Computed values

r²SCAN run on TiCaC (space group P4/nmm) finished: density = 2.76 g cm⁻³, energy above the convex hull of competing phases = 432 meV per atom, cohesion energy = 5.02 eV atom⁻¹, density of states at the Fermi level = 0.45 per eV per atom
r²SCAN run on IrCoFe₂Y₂ (space group C2/m) finished: largest local moment = 2.84 μ_B, magnetisation μ0M = 0.69 T, modulus of the electron spin polarization P(EF) = 47 %, FM stabilisation energy against the most favourable competing order = 65 meV per magnetic atom
HSE run on MnTlCs₂Br₃Cl₃ (space group I4/mmm) finished: formation enthalpy = -1.5 eV atom⁻¹
r2SCAN+U run on Mn₂CuSrO₅ (space group P2₁/m) finished: density = 5.54 g cm⁻³, energy above the convex hull of competing phases = 60 meV per atom
r2SCAN+U run on Ni₄Ca₅NaO₁₂ (space group C2) (remark: the magnetic order is undecided) finished: net magnetization = 0.1 Bohr magnetons per atom
r2SCAN+rVV10 run on WIrO₅ (space group Pnna) (remark: the magnetic order is undecided) finished: net magnetization = 0.1 Bohr magnetons per atom
r²SCAN run on Ni₃ZrY₂Si₃ (space group P6̄m2) finished: calculated energy gap = 0.0 eV
r2SCAN+rVV10 run on TiKTe₂ (space group R3̄m), (101̄4) face finished: E_vac − EF = 3.7 eV
r2SCAN+rVV10 run on ScSb₃Te₆ (space group P2₁/m) finished: formation enthalpy = -0.4 eV atom⁻¹
r²SCAN run on SrCu4O3 (space group C2/m) finished: density = 5.63 g cm⁻³, cohesion energy = 4.34 eV atom⁻¹
r²SCAN run on W₃O₅ (space group P2₁) finished: net magnetization = 0.0 Bohr magnetons per atom
the learned potential PET-MAD, at its own relaxed structure and not DFT's run on ZrRu2O6 (space group C2/m) finished: volume V after geometry optimisation with a machine-learned force field = 11.80 A^3/atom, formation energy from a machine learning potential at its own optimized geometries = -1.770 eV atom⁻¹, energy relative to competing phases from a machine-learning potential at its own optimized geometries = 270 meV per atom